Simulation summary

Q: What does GGA-PBEsol give for PdS2 (palladium disulfide) in Pa-3 (at the lattice parameters of PdSe2)?
A: The density of states within about 0.4 eV of the Fermi energy is 0.606 states/eV per atom.

Task: estimate the WC result for CoNi2B3 in C2/m (pressure: 1.5 GPa).
Answer: density of states within about 0.4 eV of the Fermi energy 0.369 states/eV per atom

Q: What does GGA-PBEsol give for HfZr2TaSe8 in C2/m (remark: doubtful)?
A: The density of states within about 0.4 eV of the Fermi energy is 0.283 states/eV per atom.

Q: What does GGA-PBE give for TiTaCo8Cu2 in R3m (ε_[0001] = -1%, uniaxial)?
A: The density of states within about 0.4 eV of the Fermi energy is 1.233 states/eV per atom, the spin polarization near the Fermi level is -47.60 % and the largest single-site spin moment (m_max) is 0.994 Bohr magnetons.

Task: estimate the SCAN result for Hf5NbN6 in P-3m1 (+1% biaxial strain in the (0001) plane).
Answer: density of states within about 0.4 eV of the Fermi energy 0.305 states/eV per atom, strain energy 3.272 meV atom⁻¹ and average in-plane stress (tensile positive) 4.776 GPa

Q: What does DFT-LDA give for Hf4CN in P2/c?
A: The density of states within about 0.4 eV of the Fermi energy is 0.455 states/eV per atom.

Q: What does GGA-PBE give for AuCu5Sn6 in C2/m (-1.5% biaxial strain parallel to (010))?
A: The density of states within about 0.4 eV of the Fermi energy is 0.383 states/eV per atom, the strain energy is 3.854 meV atom⁻¹ and the average in-plane stress (tensile positive) is -1.924 GPa.

Q: What does DFT-LDA give for TaSi5C5Sn in P3m1?
A: The density of states within about 0.4 eV of the Fermi energy is 0.275 states/eV per atom.

Task: estimate the GGA-PBEsol result for RuNb2N3 in P-62m.
Answer: density of states within about 0.4 eV of the Fermi energy 0.747 states/eV per atom

Task: estimate the r²SCAN result for TiHf2NbSi8 in Pmm2 (at the lattice parameters of TiTa2NbSi8).
Answer: density of states within about 0.4 eV of the Fermi energy 0.296 states/eV per atom

Task: estimate the LAK result for TaNb7N8 in Fmm2.
Answer: density of states within about 0.4 eV of the Fermi energy 0.076 states/eV per atom

Task: estimate the PW91 result for W5MoN6 in Pmm2 (sheared by +2.25% between the [010] and [001] axes).
Answer: density of states within about 0.4 eV of the Fermi energy 0.469 states/eV per atom

Task: estimate the DFT-LDA result for NbRu2IrO8 in Cmm2 (uniaxial [001] strain of +2%, laterally clamped).
Answer: density of states within about 0.4 eV of the Fermi energy 0.485 states/eV per atom, strain energy 5.293 meV atom⁻¹ and stress along the uniaxial loading direction (positive for tension) 8.751 GPa

Task: estimate the rVV10 result for Ta2Mo2SeTe7 in Pm (+0.75% biaxial strain parallel to (001)).
Answer: density of states within about 0.4 eV of the Fermi energy 0.488 states/eV per atom, strain energy 1.097 meV atom⁻¹ and average in-plane stress (tensile positive) 0.959 GPa

Task: estimate the optB88-vdW result for Hf2ZrTiSe8 in P-3m1 (-2.4% biaxial strain parallel to (0001)).
Answer: density of states within about 0.4 eV of the Fermi energy 0.201 states/eV per atom, strain energy 12.49 meV atom⁻¹ and average in-plane stress (tensile positive) -3.375 GPa

Task: estimate the PW91 result for Hf4AgZnAl6 in C2/m (+3% shear strain between [010] and [100]).
Answer: density of states within about 0.4 eV of the Fermi energy 0.564 states/eV per atom

Task: estimate the GGA-PBE result for beta-copper pyroarsenate.
Answer: density of states within about 0.4 eV of the Fermi energy 0.167 states/eV per atom, spin polarization near the Fermi level -2.65 % and largest single-site spin moment (m_max) 0.584 Bohr magnetons

Task: estimate the GGA-PBE result for SrFeCO2 in P4/mmm (spins ferromagnetic).
Answer: density of states within about 0.4 eV of the Fermi energy 0.423 states/eV per atom, spin polarization near the Fermi level -21.35 %, polycrystalline shear modulus in the Voigt-Reuss-Hill approximation 56.73 GPa, VRH-averaged elastic modulus E 147.7 GPa, elastic stiffness constant C11 177.8 GPa and elastic stiffness constant C12 103.1 GPa

Q: What does r²SCAN give for FeNiO2 in R-3m?
A: The density of states within about 0.4 eV of the Fermi energy is 0.598 states/eV per atom, the spin polarization near the Fermi level is -99.97 % and the largest single-site spin moment (m_max) is 3.707 Bohr magnetons.

Q: What does GGA-PBE give for NbW2RuO8 in Cmmm (remark: doubtful)?
A: The density of states within about 0.4 eV of the Fermi energy is 0.330 states/eV per atom.

Q: What does DFT-LDA give for MoP in P63/mmc (started as P63/mmc)?
A: The density of states within about 0.4 eV of the Fermi energy is 0.421 states/eV per atom.

Task: estimate the GGA-PBEsol result for Sn7Si5 in P3m1 (uniaxial [11-20] strain of +2.4%, laterally clamped) (remark: doubtful: the k-mesh, or the interpolation on it, may be too coarse).
Answer: density of states within about 0.4 eV of the Fermi energy 0.197 states/eV per atom

Task: estimate the RPBE result for Ti2IrNiSi2 in P21/m.
Answer: density of states within about 0.4 eV of the Fermi energy 0.672 states/eV per atom

Task: estimate the GGA-PBEsol result for Ge2Au2Te5 in P-3m1 (P-3m1 order with 0% unlike pairs).
Answer: density of states within about 0.4 eV of the Fermi energy 0.464 states/eV per atom and E_rel (reference: P-3m1 ordering, 29% unlike pairs) 2.774 meV atom⁻¹